Simulation summary

When Nb (Fm-3m) is calculated with SevenNet-l3i5 (machine-learned potential) (remark: doubtful: the cell is unstable against strain in DFT), the elastic constant C11 is 129.9 GPa, the elastic constant C12 is 154.8 GPa and the elastic constant C44 is -16.05 GPa.
We ran SevenNet-l3i5 (machine-learned potential) on LaYSc2O6 (P3m1) and found that its elastic constant C11 is 188.4 GPa, its elastic constant C12 is 140.8 GPa, its elastic constant C13 is 73.24 GPa, its elastic constant C33 is 121.9 GPa and its elastic constant C44 is 57.17 GPa.
When B2 CoFe (Pm-3m) is calculated with CHGNet 0.3.0 (machine-learned potential), the elastic constant C11 is 135.3 GPa, the elastic constant C12 is 161.4 GPa and the elastic constant C44 is 110.0 GPa.
When face-centered cubic Ta is calculated with EAM (force field) (remark: doubtful: the cell is unstable against strain in DFT), the elastic constant C11 is 71.27 GPa, the elastic constant C12 is 148.3 GPa and the elastic constant C44 is 69.45 GPa.
We ran SevenNet-0 (machine-learned potential) on Nb2CrFe (P4/mmm) and found that its elastic constant C11 is 345.6 GPa, its elastic constant C12 is 160.0 GPa, its elastic constant C13 is 161.4 GPa, its elastic constant C33 is 334.4 GPa and its elastic constant C44 is -34.91 GPa.
When Al4C2Sn (R3m) is calculated with PET-MAD-S 1.6 (machine-learned potential), the elastic constant C11 is 192.4 GPa, the elastic constant C12 is 83.08 GPa, the elastic constant C13 is 38.01 GPa, the elastic constant C33 is 118.0 GPa and the elastic constant C44 is -364.7 GPa.
We ran PET-MAD-S 1.6 (machine-learned potential) on ZrRh (Pm-3m) and found that its elastic constant C11 is 137.4 GPa, its elastic constant C12 is 152.2 GPa and its elastic constant C44 is 27.43 GPa.
We ran GGA-PBE on MoMg (Pm-3m) (remark: doubtful: the cell is unstable against strain in DFT) and found that its elastic constant C11 is -26.41 GPa, its elastic constant C12 is 181.8 GPa and its elastic constant C44 is 77.58 GPa.
We ran PET-MAD-S 1.6 (machine-learned potential) on PbHgSSe (P3m1) and found that its elastic constant C11 is 48.39 GPa, its elastic constant C12 is 31.56 GPa, its elastic constant C13 is 28.87 GPa, its elastic constant C33 is 46.34 GPa and its elastic constant C44 is -6.58 GPa.
We ran GGA-PBEsol on cubic Cs2AgInBr6 (lattice parameters set to Cs2AgBiBr6 values) and found that its elastic constant C11 is 10.59 GPa, its elastic constant C12 is 21.48 GPa and its elastic constant C44 is 8.18 GPa.
When CoPt (Pm-3m) is calculated with SevenNet-l3i5 (machine-learned potential) (remark: doubtful: the cell is unstable against strain in DFT), the elastic constant C11 is 153.0 GPa, the elastic constant C12 is 233.9 GPa and the elastic constant C44 is 152.9 GPa.
We ran MACE-MPA-0 (machine-learned potential) on Al (Im-3m) (remark: doubtful: the cell is unstable against strain in DFT) and found that its elastic constant C11 is 34.02 GPa, its elastic constant C12 is 85.34 GPa and its elastic constant C44 is 33.54 GPa.
We ran PET-OMAD-S (machine-learned potential) on Pt3Sn7 (Im-3m) and found that its elastic constant C11 is 88.77 GPa, its elastic constant C12 is 91.88 GPa and its elastic constant C44 is 7.69 GPa.
We ran MACE-MPA-0 (machine-learned potential) on Ta2MoN3 (P-62m) and found that its elastic constant C11 is 267.6 GPa, its elastic constant C12 is 391.9 GPa, its elastic constant C13 is 220.3 GPa, its elastic constant C33 is 410.6 GPa and its elastic constant C44 is 76.06 GPa.
When HfSi5N8 (I-4) is calculated with MACE-MPA-0 (machine-learned potential), the elastic constant C11 is 179.1 GPa, the elastic constant C12 is 323.6 GPa, the elastic constant C13 is 180.8 GPa, the elastic constant C33 is 281.2 GPa and the elastic constant C44 is 115.0 GPa.
We ran EAM (force field) on TiPd3Al2 (P-3m1) and found that its elastic constant C11 is 157.7 GPa, its elastic constant C12 is 89.90 GPa, its elastic constant C13 is 68.26 GPa, its elastic constant C33 is 186.4 GPa and its elastic constant C44 is 12.85 GPa.
When B2 NbRu (Pm-3m) is calculated with PET-OMat-S (machine-learned potential) (remark: doubtful: the cell is unstable against strain in DFT), the elastic constant C11 is 199.1 GPa, the elastic constant C12 is 237.4 GPa and the elastic constant C44 is 56.54 GPa.
We ran MACE-MPA-0 (machine-learned potential) on NaCaSb (P4/nmm) and found that its elastic constant C11 is 40.03 GPa, its elastic constant C12 is 4.71 GPa, its elastic constant C13 is 17.49 GPa, its elastic constant C33 is 47.16 GPa and its elastic constant C44 is -7.57 GPa.
When CoIr2Si6 (P-3m1) is calculated with SevenNet-l3i5 (machine-learned potential), the elastic constant C11 is 158.4 GPa, the elastic constant C12 is 123.8 GPa, the elastic constant C13 is 153.2 GPa, the elastic constant C33 is 256.3 GPa and the elastic constant C44 is 25.41 GPa.
When MgZnBiI (P3m1) is calculated with DFT-LDA, the elastic constant C11 is 37.75 GPa, the elastic constant C12 is 44.98 GPa, the elastic constant C13 is 18.39 GPa, the elastic constant C33 is 28.28 GPa and the elastic constant C44 is 5.37 GPa.
When Co3Cu3Sn2 (R3m) is calculated with PET-OMat-S (machine-learned potential), the elastic constant C11 is 197.9 GPa, the elastic constant C12 is 109.5 GPa, the elastic constant C13 is 84.42 GPa, the elastic constant C33 is 205.0 GPa and the elastic constant C44 is 17.52 GPa.
When PbZnSSe (P3m1) is calculated with MACE-MPA-0 (machine-learned potential), the elastic constant C11 is 61.53 GPa, the elastic constant C12 is 25.30 GPa, the elastic constant C13 is 13.10 GPa, the elastic constant C33 is 33.92 GPa and the elastic constant C44 is -8.88 GPa.
We ran GGA-PBEsol on LiPt2Ge (Fm-3m) (remark: doubtful: the cell is unstable against strain in DFT) and found that its elastic constant C11 is 106.0 GPa, its elastic constant C12 is 206.8 GPa and its elastic constant C44 is 79.83 GPa.
We ran SevenNet-0 (machine-learned potential) on FeNiTe2 (P-3m1) and found that its elastic constant C11 is 116.1 GPa, its elastic constant C12 is 74.68 GPa, its elastic constant C13 is 66.60 GPa, its elastic constant C33 is 158.4 GPa and its elastic constant C44 is 6.67 GPa.